Calculated properties

[rev-vdW-DF2] V3SnSe8 (space group P-3m1) (remark: doubtful: the cell and its end members may not have kept one structure): ΔE_mix vs. P-3m1 SnSe2 and P-3m1 VSe2 = 93.57 meV per atom